Calculated properties

With r²SCAN, we obtain for CaZrSe3 (space group #11) a heat of formation of -1.9 eV/atom.
With r2SCAN+rVV10, we obtain for MgBeS2 (space group Pmn21) a heat of formation of -1.4 eV/atom.
With r²SCAN, we obtain for Lu2Zn2O5 (space group #88) a mean atomic volume of 13 Å3/atom.
Calculations on Ba2MoN3 (space group #64) with r²SCAN yield a magnetic moment per atom of 0.0 μB per atom.